Simulation summary

HISS gives cubic AlCZr₃ (space group Pm3̄m, cubic) a lowest optical-branch frequency at the BZ center (negative for an imaginary mode) of 165.8 cm⁻¹.
SevenNet-l3i5 (machine-learned potential) gives trigonal O₆Pd₂Zr (space group P3̄1m, trigonal) (-0.5% uniaxial strain along [1-100]) a strain energy per atom of 0.172 meV atom⁻¹ and a σ (uniaxial, tension positive) of -0.927 GPa.
rev-vdW-DF2 predicts that MoPtAl2 (space group P4/mmm) (-1% biaxial strain in the (001) plane) has a cell volume per atom of 15 Å³/atom.
GGA-PBEsol gives tetragonal CuGe₂PdSr (space group I4̄m2, tetragonal) a bulk elastic modulus of 86 GPa.